[rev-vdW-DF2 on r²SCAN+rVV10 geometries] organosilicate glass (SiCOH) with CH3/Si = 2/3 (Si₂₇C₁₈O₄₅H₅₄ model), one HCl molecule (remark: not checked against measurements; the glass is a bond-switching model): dissolution energy at the most favourable site (referenced to the free gas, negative for binding, 5-cell median) = -0.41 eV
[rev-vdW-DF2 on r²SCAN+rVV10 geometries] densified form of amorphous SiO₂, one N2 molecule (remark: not checked against measurements; the glass is a bond-switching model): dissolution energy at the most favourable site (referenced to the free gas, negative for binding, 5-cell median) = 0.06 eV
[rev-vdW-DF2 on r²SCAN+rVV10 geometries] amorphous AlN, one H2O molecule (remark: not checked against measurements; a learned potential made the glass; for the intact gas, which may also react with the glass): dissolution energy at the most favourable site (referenced to the free gas, negative for binding, 5-cell median) = 0.84 eV
[rev-vdW-DF2 on r²SCAN+rVV10 geometries] a-SiOCN containing 11 at.% H (Si₄₀O₄₀N₁₈C₁₀H₁₄ cell), one Ne atom (remark: not checked against measurements; the glass is a bond-switching model): dissolution energy at the most favourable site (referenced to the free gas, negative for binding, 5-cell median) = -0.11 eV